compound	symmetry	system	method	remark	result
HfO₂	#14	baddeleyite structure, axes a < b < c, β = 100°, in uniaxial strain normal to (001), lateral lattice held	PBEsol	-	true tensile stress σ at ε = 8.6% 19.1 GPa; true tensile stress σ at ε = 9% 4.22 GPa
gas-phase dissociative ionization e⁻ + InMe3(SMe2) → InMe3⁺ + Me2S + 2 e⁻	-	-	ωB97M-V//ωB97X-D3(BJ)	not checked against measurements	thermodynamic threshold (T = 0 K) 8.61 eV
amorphous InGaZnO4	-	In atom (neighbours O at 2.05, 2.06, 2.06 and 2.07 Å; H at 1.98 Å; nearest metal Zn at 2.98 Å; 1.98 Å from the defect) at interstitial H (charge 0; as H on metal; nearest metals Zn at 1.6 Å, In at 2.0 Å, Zn at 2.5 Å, Zn at 2.7 Å and Ga at 3.0 Å)	HSE06 on r2SCAN geometries	a learned potential made the glass; the structure isn't a minimum in HSE06; this form is never the stable one in HSE06	atomic s spin population ρ_s in the PAW sphere -0.011 electrons; p-electron spin moment of the atom within its PAW sphere -0.005 electrons; d component of the site-projected spin magnetisation (PAW sphere) 0.022 electrons
CoSi2	Fm-3m	dissolved Ge, rich limits set by the pure elements or spontaneous vacancies, ignoring other compounds	r2SCAN	not checked against measurements; a lower, disordered structure isn't counted; this route is in doubt	equilibrium E_a for interstitial diffusion from the ground-state site, Co-rich 4.95 eV; equilibrium E_a for interstitial diffusion from the ground-state site, Si-rich 4.34 eV
rutile phase of TiO₂	-	(101) film clamped to the lattice of RhO2, space group P21/c, the ideal rutile cell's axes	r2SCAN+rVV10	not checked against measurements	unit-cell dimension a 4.603 Å; length of lattice vector b 4.472 Å; unit-cell edge length c 2.961 Å; cell volume divided by the number of formula units 30.48 Å3; maximum deviation from 90° of the angles between lattice vectors 0.9 °
bare W(110)	-	reaction [CH3O3S]* + Mo(CO)6 → [CH3O3S]Mo(CO)5* + CO at a full inhibitor layer of methanesulfonic acid (bound by MeSO3H → CH3SO3* + ½ H2; 6.1 per nm²), less one molecule per cell,, 1.48 nm² cell	rev-vdW-DF2//r2SCAN+rVV10	not checked against measurements	apparent activation energy relative to the separated reactants 1.08 eV; E_a from the adsorbed state 1.39 eV; energy of the adsorbed products relative to the separated reactants 0.23 eV; net reaction energy with reactants and products at infinite separation 0.41 eV
CH₃N(C)CHCH₂N(CH₂)CH₂ adsorbed on CoAl(110) exposing both Al and Co atoms	-	-	optB88-vdW//rev-vdW-DF2	the same calculation in rev-vdW-DF2 missed its lab check	formation energy relative to CH₄(g), NH₃(g) and H₂(g) 6.28 eV
Al	Fm-3m	F-O pair (F off-centre on a vacant Al site and interstitial O), 108-site supercell	r2SCAN	not checked against measurements; may include binding to the vacancy beside F; the interaction reaches far, so further shells and periodic images may matter; only an order of magnitude, with no vibrational entropy	log₁₀ K_eq for the pairing reaction X + Y ⇌ XY at 100 °C (dilute limit, concentrations normalized per host atom) 5.0; log₁₀ K_eq for the pairing reaction X + Y ⇌ XY at 400 °C (dilute limit, concentrations normalized per host atom) 3.0
bare ruthenium(0001)	-	reaction Ru(tmm)(CO)3 → C7H5O3Ru* + H* (by C-H scission; Ru(tmm)(CO)3 = tricarbonyl(trimethylenemethane)ruthenium) at a full inhibitor layer of acetic acid (bound by AcOH → C2H3O2* + ½ H2; 7.6 per nm²), less one molecule per cell,, 1.57 nm² cell	r2SCAN+rVV10	-	q_Bader of the reacting Ru atom at the transition state 0.14 e; q_Bader of the reacting C atom at the transition state -0.34 e; q_Bader of the reacting H atom at the transition state 0.02 e
gaseous IrS	-	name: iridium monosulfide	ωB97X-D3(BJ)	-	R_Ir–S 2.046 Å
the aqueous cleavage of the Si-H bond of SiH(SiH3)2-H (a cluster model of silicon) by HF with acetic acid	-	3 further explicit waters, etchant at 1 mol/L, its parts already together, associative path	LC-ωPBE-D3(BJ)/SMD//B3LYP-D4	this method missed its lab check	free energy of the pre-reaction complex with respect to the isolated reactants at 25 °C 29.4 kJ/mol; Gibbs free energy change for forming the intermediate adduct from the separated reactants at 25 °C 84.9 kJ/mol; ΔG_PC relative to isolated reactants (T = 25 °C) -28.4 kJ/mol
(0001)-oriented wurtzite-phase ZnO, surface-hydroxylated to 5.6 bridging OH groups/nm²	-	C atom (in C2H5O; bonded to 2 H, O and C) of reacted EtOH (split into C2H5O (on Zn) and H (on O)), coverage 0.92 per nm²	r2SCAN ΔSCF on r2SCAN+rVV10 geometries	the slab has an unscreened polarization field; the slab's own field lowers the top's lines by roughly 0.2 eV against the substrate's; other products may be lower	E_B(C 1s) (adsorbate-free surface E_vac = 0, calibrated to one experimental line) 289.47 eV
β-Si₃N₄(0001) with NH₂ and NH coverages of 6.0 and 6.0 nm⁻²	-	band of the Si-N stretch of NH2 bonded to Si (mixed with the motion of the slab's own bonds; 2 modes per cell) at the reacting site before the step N-H* + Hf(MeCp)2Me(OMe) → N-Hf(MeCp)2(OMe)* + CH4, 1.5 nm² cell	rev-vdW-DF2	such values missed their lab check in r2SCAN+rVV10	ω_harm (intensity-weighted mean) 811 1/cm
single gas-phase pair of neutral Se and Zr atoms	-	lowest electronic state found, spin-unrestricted	scalar-relativistic r2SCAN	-	number of unpaired electrons (n_α − n_β) at r = 0.3 Å 2; number of unpaired electrons (n_α − n_β) at r = 0.35 Å 2; number of unpaired electrons (n_α − n_β) at r = 0.4 Å 2; number of unpaired electrons (n_α − n_β) at r = 0.45 Å 2; number of unpaired electrons (n_α − n_β) at r = 0.5 Å 0.00; number of unpaired electrons (n_α − n_β) at r = 0.6 Å 0.00
orthorhombic Pca2₁ ZrO₂ with Ge on 12.5% of cation sites, the dopants ordered in consecutive neighbouring cation planes perpendicular to the polar phase's a axis	-	stress-free, Zr28Ge4O64 cell, single domain, axis 1 the long one and 3 along the polarization as counted from fluorite	HSE06	not checked against measurements	stiffness matrix element C44 88 GPa; stiffness matrix element C55 65 GPa; stiffness matrix element C66 106 GPa
gas-phase dissociative electron attachment e⁻ + WOF4(OMe2) → WF4(OMe2) + O⁻	-	-	ωB97M-V//ωB97X-D3(BJ)	not checked against measurements	thermodynamic threshold (T = 0 K) 5.71 eV